First-principles data

a-Si3N4 with 4.3 NH2/nm² and 4.3 NH/nm², reaction Mo(CO)6 → MoC6O6(NH2)* (in which the surface's Si-N bond parts, with what it took from the surface in brackets) at a full inhibitor layer of methanesulfonic acid (bound by MeSO3H + NH2* → CH3SO3* + NH3; 3.4 per nm²), 1.16 nm² cell / optB88-vdW//r2SCAN+rVV10 (remark: not checked against measurements; an unconfirmed saddle; its edge-sharing tetrahedra may be unusually reactive; one patch of a glass that a learned potential made; the slab has a lower form) / apparent activation energy relative to the separated reactants: 1.70 eV / transition-state energy relative to the adsorbed state: 2.50 eV / change in transition-state energy due to the inhibitor (inhibited − uninhibited, most favorable site on each): 0.80 eV
porous organosilicate glass (SiCOH) with two methyl groups to three Si (modelled as Si27C18O45H54), reaction Si-O + NH3 → Si-NH2 + H-O of one molecule with one Si-O bond, at one 1.62 Å bond picked as typical, with the attacked Si bonded to 3 O and 1 C, and the leaving O to 2 Si at an angle of 152° to the bond / rev-vdW-DF2 on r2SCAN+rVV10 geometries (remark: barely checked against measurements; the glass is a bond-switching model; probably about 0.2 eV too low, to judge by coupled cluster on molecules) / transition state energy E_TS (referenced to the free gas and pristine glass): 1.52 eV / activation energy relative to the molecule's lowest-energy state next to the bond: 1.88 eV
bare (0001) face of ruthenium, reaction Ru(tmm)(CO)3 → C7H5O3Ru* + H* (by C-H scission; Ru(tmm)(CO)3 = tricarbonyl(trimethylenemethane)ruthenium) at a full inhibitor layer of butanal (bound by butanal → C4H7O* + ½ H2; 3.8 per nm²), 1.57 nm² cell / rev-vdW-DF2//r2SCAN+rVV10 (remark: not checked against measurements; the inhibitors move aside, over an unknown barrier) / apparent activation energy relative to the separated reactants: 0.67 eV / transition-state energy relative to the adsorbed state: 1.19 eV / change in transition-state energy due to the inhibitor (inhibited − uninhibited, most favorable site on each): 3.71 eV / ΔE_rxn (separated reactants → adsorbed products): 0.04 eV
a-HfO2 (6.7 OH/nm²), reaction O-H* + Ru(EtCp)2 → O-Ru(EtCp)* + EtCpH (Ru(EtCp)2 = bis(ethylcyclopentadienyl)ruthenium) at a full inhibitor layer of butanethiol (bound by BuSH + OH* → C4H9S* + H2O; 3.3 per nm²), less one molecule per cell,, 1.19 nm² cell / optB88-vdW//r2SCAN+rVV10 (remark: not checked against measurements; a lower path may exist; one patch of a glass that a learned potential made) / apparent activation energy relative to the separated reactants: 0.83 eV / transition-state energy relative to the adsorbed state: 2.16 eV / change in transition-state energy due to the inhibitor (inhibited − uninhibited, most favorable site on each): 0.42 eV
F-doped silicon oxide (SiOF) with 7 at.% F (amorphous Si36F8O68 model), reaction Si-F + HF → Si-F + HF of one molecule with one Si-F bond, at one 1.58 Å bond picked as typical, with the attacked Si bonded to F at 1.58, O at 1.60, O at 1.61 and O at 1.61 Å, and the leaving F to 1 Si / PBE0-D3(BJ) on r2SCAN+rVV10 geometries (remark: barely checked against measurements; the glass is a bond-switching model; probably about 0.2 eV too low, to judge by coupled cluster on molecules) / transition state energy E_TS (referenced to the free gas and pristine glass): 1.29 eV / activation energy relative to the molecule's lowest-energy state next to the bond: 1.61 eV
a-SiOₓ (x = 1.5, Si44O66 model), reaction Si-O + HF → Si-F + H-O of one molecule with one Si-O bond, mean over 3 typical bonds / PBE0-D3(BJ) on r2SCAN+rVV10 geometries (remark: barely checked against measurements; the glass is a bond-switching model; probably about 0.2 eV too low, to judge by coupled cluster on molecules) / transition state energy E_TS (referenced to the free gas and pristine glass): 1.16 eV / activation energy relative to the molecule's lowest-energy state next to the bond: 1.56 eV
a-SiO2 (4.1 OH/nm²), reaction O-H* + Hf(NMe2)4 → O-Hf(NMe2)3* + HNMe2 (Hf(NMe2)4 = tetrakis(dimethylamido)hafnium) at a full inhibitor layer of trimethoxy(phenyl)silane (bound by SiPh(OMe)3 + H* → SiC8H11O2* + CH4O; 2.1 per nm²), less one molecule per cell,, 1.45 nm² cell / r2SCAN+rVV10 (remark: not checked against measurements; a higher saddle may lie on the way; an unconfirmed saddle; one patch of a glass that a learned potential made; the reference layer relaxed to a lower form; the slab has a lower form) / apparent activation energy relative to the separated reactants: -0.85 eV / transition-state energy relative to the adsorbed state: 0.16 eV
a-TiO2 (4.1 OH/nm²), reaction O-[C3H9Si]* + MoO2Cl2 → O-MoOCl2(O[C3H9Si])* at a full inhibitor layer of (dimethylamino)trimethylsilane (bound by SiMe3(NMe2) + H* → SiC3H9* + C2H7N; 3.4 per nm²), 1.46 nm² cell / r2SCAN+rVV10 (remark: not checked against measurements; one patch of a glass that a learned potential made) / apparent activation energy relative to the separated reactants: 0.72 eV / transition-state energy relative to the adsorbed state: 1.19 eV / ΔE_rxn (separated reactants → adsorbed products): -0.63 eV